Computed values

Calculations on a (112̄0) slab of LaYCu₂O₄ (P3̄m1) (3.7 Å film) with HISS+SOC yield a theoretical smallest direct gap of 4.266 eV.

Calculations on Al₂PSb (I4̄2d) with LDA yield a theoretical smallest direct gap of 1.147 eV.

Calculations on CuHgInTe3 (Cm) with HSE06 yield a theoretical smallest direct gap of 0.525 eV.

With HSE06, we obtain for the (100) surface of RaI4 (P-1) (11.6 Å film) a theoretical smallest direct gap of 2.615 eV.